- product complex of the gas-phase ligand exchange Rh(C2H4)2(acac) + AlH3 → RhH(C2H4)2 + AlH2(acac), singlet; acac: acetylacetonate: PW6B95-D3(BJ)//ωB97X-D3(BJ) (remark: not checked against measurements) enthalpy at 298 K relative to the separated reactants -250.6 kJ/mol